Calculations on BSeS [P-1] with DFT-LDA (remark: doubtful) yield an electron band mass of 1.42 m_0. Calculations on SrCaTa2N2O4 [Pm] with r2SCAN meta-GGA yield an electron band mass of 0.80 m_0. With GGA-PBEsol, we obtain for Zn3STe2 [Cc] an electron band mass of 0.11 m_0. With HSE06 hybrid DFT, we obtain for YTaN2O [Pmc21] (remark: doubtful) an electron band mass of 1.02 m_0. Calculations on Ga6AsN5 [P31m] with r2SCAN meta-GGA yield an electron band mass of 0.15 m_0. Calculations on ordered In0.5Al0.5Se [C2/c] with BLYP yield an electron band mass of 0.29 m_0. With r2SCAN meta-GGA, we obtain for In6Ga4AsP5Sb4 [C2] (remark: doubtful: the gap is so narrow that the bands may be inverted) an electron band mass of 0.03 m_0. With r2SCAN meta-GGA, we obtain for Na2Li2ZrSO3 [Cm] (remark: doubtful) an electron band mass of 1.48 m_0. Calculations on V2OF4 [C2/c] with HISS yield an electron band mass of 4.57 m_0. With GGA-PBEsol, we obtain for Ba4Mg4AsP3O2 [Amm2] (remark: doubtful: the gap is so narrow that the bands may be inverted) an electron band mass of 0.15 m_0. With LAK, we obtain for AgTeI [C2/m] (remark: doubtful) an electron band mass of 0.26 m_0. With r2SCAN meta-GGA, we obtain for Mg2Hg4MnZnTe8 [I-42m] an electron band mass of 0.07 m_0. With r2SCAN meta-GGA, we obtain for Ag2CdSiS2Se2 [Fmm2] an electron band mass of 0.16 m_0. Calculations on Cs2AgAuF6 [I4/mmm] with HSE06 hybrid DFT yield an electron band mass of 1.75 m_0. With GGA-PBEsol, we obtain for Fr3KBr4 [Cmmm] an electron band mass of 0.33 m_0. Calculations on FrTlCl3 [Fm-3m] with HISS yield an electron band mass of 0.35 m_0. With HSE06+D3, we obtain for Sr2SI2 [C2/m] (remark: doubtful) an electron band mass of 0.77 m_0. Calculations on a sheet of Ge2O3 [R-3] (2 layers) with rev-vdW-DF2 (remark: doubtful: two programs disagree under rev-vdW-DF2) yield an electron band mass of 1.47 m_0. With GGA-PBEsol, we obtain for CaBiO2I [Cmcm] an electron band mass of 0.60 m_0. With GGA-PBEsol, we obtain for FrCuO2 [Cmcm] (remark: doubtful) an electron band mass of 1.54 m_0. Calculations on CdAt2 [R-3m] with MGGAC yield an electron band mass of 0.40 m_0. With r2SCAN+rVV10, we obtain for Sc2Sb2Se3S3 [Pm] an electron band mass of 0.70 m_0. With r2SCAN meta-GGA, we obtain for BaSrAg2Au2Sn2Se8 [P2] an electron band mass of 0.34 m_0. With rVV10, we obtain for an atomically thin sheet of ScSbSeTe2 [C2/m] (2 layers thick) an electron band mass of 0.49 m_0. With DFT-LDA, we obtain for Sn2SSe3 [Pmn21] (remark: doubtful) an electron band mass of 0.31 m_0. Calculations on K2Na2OBr2 [I4/mmm] with rSCAN yield an electron band mass of 0.39 m_0. With r2SCAN meta-GGA, we obtain for Ba3SeTe2 [P-3m1] an electron band mass of 0.40 m_0. With rVV10, we obtain for an atomically thin sheet of LuScS2Br2 [Pmm2] (2 layers thick) (remark: doubtful) an electron band mass of 1.30 m_0. Calculations on Bi2Sb4STe8 [Cm] with r2SCAN+rVV10 yield an electron band mass of 0.12 m_0. With DFT-LDA, we obtain for an atomically thin sheet of CaO4Cl2 [Ccce] (2 layers thick) an electron band mass of 0.66 m_0. Calculations on Cs3SbTe3 [R3m] with TASK yield an electron band mass of 0.61 m_0. With rev-vdW-DF2, we obtain for ZrSnPtSe5S [Cm] an electron band mass of 0.67 m_0.